| compound | space group | system | method | remark | result |
|---|---|---|---|---|---|
| HfO2 | Pca21 | Si on Hf's site next to a vacancy of O | HSE06 | shallow levels aren't counted | highest thermodynamically stable charge state 2 e; min. stable charge state -4 e |
| ZrHfO4 | Pc | vacant zirconium site, an ordered alloy | r2SCAN | v_Zr can rearrange into a lower defect | metastable (2−/3−) level relative to the valence band maximum 1.13 eV; metastable (3−/4−) level relative to the valence band maximum 1.04 eV |
| beta-Si3N4 | - | boron–germanium complex (B_Si–Ge_Si) | HSE06 | - | total magnetization for charge state q = 0 1 μB; total magnetization for charge state q = -1 0 μB |
| CuHPO4(11-20) | R-3 | terminated by O over PO, O and H, from the bulk band edges | HSE06 | - | ionization potential 11.08 eV |
| Bi8Te3(10-11) | R-3m | terminated by Te over Bi, Bi and Bi | r²SCAN+rVV10 | - | specific surface energy 0.56 J/m^2 |
| AlInAg2O4 | P-3m1 | indium on the silver site, in equilibrium with the phases into which the crystal would decompose | r²SCAN with HSE06 band edges | further charges may be stable | defect formation energy at the valence band maximum (q = +2) 1.06 eV; defect formation energy at the valence band maximum (q = +1) 2.01 eV; defect formation energy at the valence band maximum (q = 0) 3.35 eV |
| WCu2O5(100) | C2/m | terminated by 2 O over Cu, from the bulk band edges | HSE06 | - | ionization potential 7.20 eV |
| IrSnS(001) | P2_1/c | terminated by S over Sn, from the bulk band edges | r2SCAN | - | conduction band minimum below the vacuum level 4.29 eV |
| In9Y5Li2 | P4/nmm | - | r2SCAN | - | NN Li–Li separation 2.76 Å; nearest-neighbour bond length d(Li–In) 2.77 Å; NN In–In separation 2.98 Å; nearest-neighbour bond length d(Y–In) 3.10 Å |
| PrNaO2 | I4_1/amd | hydrogen interstitial, in the growth that favours it most | r²SCAN with HSE06 band edges | - | ΔHf (EF = E_VBM + Eg/2) 0.79 eV |
| HfOS | P2_13 | aluminum replacing hafnium | r²SCAN with HSE06 band edges | further charges may be stable | no. of unpaired electrons for defect charge 0 1; no. of unpaired electrons for defect charge -1 0.00 |
| SnAg3P7(100) | P2_1/m | terminated by Ag2Sn over 3 P | r2SCAN | - | E_vac − EF 4.92 eV |
| high-pressure clinoenstatite (MgSiO3) | C2/c | nitrogen replacing oxygen, site 8f at 0.15 0.44 0.58 | r²SCAN with HSE06 band edges | further charges may be stable | (0/−) level relative to the valence band maximum 2.57 eV; (0/−) level's depth below the conduction band minimum 4.07 eV |
| Au2Sc | I4/mmm | neutral vacant scandium site, Sc-rich | r2SCAN | - | formation energy before geometry optimization 3.85 eV; ΔM_tot 0.0 μB |
| GdNaSe2(0001) | R-3m | terminated by half a plane of Na over Se | r²SCAN+rVV10 | - | sphere-integrated magnetisation of the outermost gadolinium atoms 6.99 μB |
| alpha-quartz SiO2 | P3_221 | vacancy–lithium complex (Va_Si–Li_i) | r2SCAN | the host may rearrange around v_Si–Li_i(-1) | (−/2−) level relative to the valence band maximum 2.99 eV |
| zinc-blende GaAs | - | beryllium–indium complex (Be_Ga–In_Ga) | HSE06 | - | total magnetization for charge state q = -1 0 μB |
| BN | F-43m | vacancy of B next to a vacancy of N | PBE0 | - | (2+/+) level relative to the valence band maximum 1.52 eV; (+/0) level relative to the valence band maximum 2.19 eV; (0/−) level relative to the valence band maximum 2.81 eV; (−/2−) level relative to the valence band maximum 3.27 eV |
| MgBi2S4 | C2/m | vacant bismuth site, site 4i at 0.35 0 0.14, in the growth that favours it most | r²SCAN with HSE06 band edges | - | ΔHf (EF = E_VBM + Eg/2) 0.97 eV |
| corundum-type Ti2O3 | - | - | r2SCAN | - | magnetic moment per atom 0.00 Bohr magnetons per atom |
| Al3IrY10(0001) | P6_3/mmc | terminated by half a plane of Y over 3 Y | r2SCAN | - | specific surface energy 1.21 J/m^2 |
| Mg5SeS4 | I4/mmm | N on Se's site, in the growth that favours it most | r²SCAN with HSE06 band edges | further charges may be stable | ΔHf (EF = E_VBM + Eg/2) 0.90 eV |
| Sr2Ca(BO3)2 | R-3m | O vacancy, in the growth that favours it most | r²SCAN with HSE06 band edges | further charges may be stable; The perfect crystal gains by a distortion that a defect or a carrier set off in another calculation, so it is probably unstable at 0 K, and these numbers are for the undistorted form | defect formation energy at the valence band maximum (q = +2) -4.06 eV; defect formation energy at the valence band maximum (q = +1) -1.39 eV; defect formation energy at the valence band maximum (q = 0) 1.65 eV |
| Sr5SeS4 | C2/m | hydrogen interstitial | DD-RSH-CAM | - | (+/−) level relative to the valence band maximum 2.59 eV; (+/−) level's depth below the conduction band minimum 1.48 eV |